DFT results

At the r2SCAN+D3(BJ) level, PtSnHfTe6 (P3m1, no. 156) shows a density of states N(E) averaged over approximately E_F ± 0.2 eV of 0.274 states/eV per atom.
According to AM05, SnAu3Pt4 (I4/mmm, no. 139) has a density of states N(E) averaged over approximately E_F ± 0.2 eV of 0.383 states/eV per atom.
At the SG4 level, Al2Au5Ca2 (P4/mmm, no. 123) (+1% (100) biaxial strain, out-of-plane dimension fixed) (remark: doubtful) shows a density of states N(E) averaged over approximately E_F ± 0.2 eV of 0.416 states/eV per atom.
At the optB88-vdW level, CuAgTa (P4/nmm, no. 129) shows a density of states N(E) averaged over approximately E_F ± 0.2 eV of 0.406 states/eV per atom.
At the HSE12s level, WPt4Ni3 (I4/mmm) (remark: doubtful: the average over energy may be far from the value at the Fermi level itself, and can even change the other way) shows a density of states N(E) averaged over approximately E_F ± 0.2 eV of 0.686 states/eV per atom.
According to DFT (LDA), V2S3 (R-3c) has a density of states N(E) averaged over approximately E_F ± 0.2 eV of 0.615 states/eV per atom.
According to BEEF-vdW, MnIr5V2 (Amm2, no. 38) has a density of states N(E) averaged over approximately E_F ± 0.2 eV of 0.678 states/eV per atom, a spin polarisation of the electronic states near the Fermi level of -26.25 % and a largest local spin magnetic moment μ_spin of 2.343 Bohr magnetons.
According to hybrid DFT (HSE06), Ga2Al2N3As (P3m1, no. 156) (-3.6% strain along the [0001] axis, no transverse cell relaxation) has a density of states N(E) averaged over approximately E_F ± 0.2 eV of 0.051 states/eV per atom.
According to hybrid DFT (HSE06), NiPt2Co3Pd2 (I-4m2, no. 119) ((100) plane strained biaxially by -1.5%) (remark: doubtful: the cells may differ in a second way, such as a distortion that only some of them made, so their differences needn't come from the stated change) has a density of states N(E) averaged over approximately E_F ± 0.2 eV of 0.305 states/eV per atom.
At the rev-vdW-DF2 level, IrHf5 (C2/m, no. 12) shows a density of states N(E) averaged over approximately E_F ± 0.2 eV of 1.073 states/eV per atom.
At the vdW-DF3-opt1 level, Sr2Rh2GeSi (P4mm) (remark: doubtful: it relaxed to a cell whose proportions differ from the given one's by over 8%) shows a density of states N(E) averaged over approximately E_F ± 0.2 eV of 0.557 states/eV per atom.
According to LAK, Sc3As2S (P-3m1) has a density of states N(E) averaged over approximately E_F ± 0.2 eV of 0.306 states/eV per atom.
At the hybrid DFT (HSE06) level, AuNi6Ir (P4/mmm, no. 123) shows a density of states N(E) averaged over approximately E_F ± 0.2 eV of 0.315 states/eV per atom, a spin polarisation of the electronic states near the Fermi level of -35.99 % and a largest local spin magnetic moment μ_spin of 1.073 Bohr magnetons.
According to r2SCAN+SOC, Ag5Pt3 (Cmmm, no. 65) (+6.75% shear deformation between [100] and [010]) has a density of states N(E) averaged over approximately E_F ± 0.2 eV of 0.471 states/eV per atom.
At the DFT (r2SCAN) level, ordered TiVSi0.5Ge0.5 (I4mm, no. 107) shows a density of states N(E) averaged over approximately E_F ± 0.2 eV of 0.512 states/eV per atom.
At the hybrid DFT (HSE06) level, Au7Si2 (P-3m1, no. 164) shows a density of states N(E) averaged over approximately E_F ± 0.2 eV of 0.224 states/eV per atom.
According to rev-vdW-DF2, bismuth(I) iodide (BiI) (Pm-3m, no. 221) has a density of states N(E) averaged over approximately E_F ± 0.2 eV of 0.865 states/eV per atom, a mean Fermi speed of 7.463 10⁵ m/s and a total-energy difference E − E_C2/m of 488.5 meV per atom.
At the hybrid DFT (HSE06) level, TiK2N2 (P-3m1, no. 164) shows a density of states N(E) averaged over approximately E_F ± 0.2 eV of 0.352 states/eV per atom, an elastic stiffness coefficient c11 of 147.1 GPa, an elastic stiffness coefficient c12 of 45.59 GPa, an elastic stiffness coefficient c13 of 3.34 GPa, an elastic stiffness coefficient c33 of 30.82 GPa and an elastic stiffness coefficient c44 of -0.07 GPa.
According to r2SCAN+rVV10, InWOBr4 (C2/m, no. 12) ((100) plane strained biaxially by -3%) has a density of states N(E) averaged over approximately E_F ± 0.2 eV of 0.785 states/eV per atom.
At the vdW-DF3-opt1 level, Mo3V3Si2 (R32, no. 155) shows a density of states N(E) averaged over approximately E_F ± 0.2 eV of 0.421 states/eV per atom.
At the hybrid DFT (HSE06) level, In4BaSb2 (C2/m, no. 12) shows a density of states N(E) averaged over approximately E_F ± 0.2 eV of 0.234 states/eV per atom.
According to DFT (r2SCAN), Cu3Zr5 (P4/mmm, no. 123) ((001) plane strained biaxially by +1.5%) has a density of states N(E) averaged over approximately E_F ± 0.2 eV of 0.867 states/eV per atom, a total energy per atom referenced to zero strain of 3.426 meV per atom and a mean in-plane stress σ_∥ (positive = tensile) of 1.881 GPa.
At the MVS level, Ga5PtLa3 (P-62m, no. 189) shows a density of states N(E) averaged over approximately E_F ± 0.2 eV of 0.373 states/eV per atom.
According to r2SCAN+SOC, Ti3SbO2 (P-3m1) (at 6 GPa) has a density of states N(E) averaged over approximately E_F ± 0.2 eV of 0.769 states/eV per atom.